Computed values

When the (100) surface of Ga2AlAs2Sb in I-4m2 (6.3 Å film) is calculated with MS2, the ionization energy is 5.0 eV.

We ran HSE06 on a (111) slab of vacancy-ordered double perovskite cesium hexachlorotellurate(IV) in Fm-3m, No. 225 (18.7 Å thick layer) and found that its ionization energy is 6.7 eV.

We ran PBE on a (010)-oriented ordered In0.25Ga0.25Al0.5P surface in Cm, No. 8 (3.9 Å thick layer) and found that its ionization energy is 5.8 eV.

We ran HSE06 on a (110)-oriented ordered NaMgSb0.5As0.5 surface in Pmma, No. 51 (6.7 Å thick layer) and found that its ionization energy is 4.6 eV.

When the (11-20) surface of B2AsSb in R3m (7.1 Å film) is calculated with LDA, the ionization energy is 5.2 eV.

When a sheet of GeBiSbTe4 in R3m (1 layer) is calculated with LDA (remark: doubtful), the ionization energy is 5.4 eV.

When a (010) slab of GST225 (Ge2Sb2Te5) in Cm, No. 8 (12.0 Å thick layer) is calculated with r2SCAN, the ionization energy is 4.6 eV.

When the (100) surface of Mg3SSe2 in I-4m2 (8.3 Å film) is calculated with r2SCAN, the ionization energy is 6.6 eV.